Calculated properties

CdGeRb2Se4 [I-42m], in the unit cell of K2CdGeSe4 | GGA-PBEsol (remark: without LO-TO splitting) | highest phonon wavenumber at q = 0 (without LO–TO splitting) 271 cm^-1
CuHfNiRh [Pmmm], biaxially strained by -0.8% in the (001) plane | PET-OMat-S (machine-learned potential) | energy relative to the unstrained structure 1.738 meV per atom | mean biaxial stress (tension positive) -2.524 GPa
MnGaSn [I4mm], +1.5% biaxial strain in the (001) plane | LDA (VWN) | near-Fermi-level density of states (DOS, window half-width ≈ 0.4 eV) 0.754 states/eV per atom | highest spin moment of any atom 3.208 Bohr magnetons
InN2Y [I-42d] | DFT-LDA (remark: doubtful) | hole conductivity effective mass (directional harmonic mean) 2.007 m_0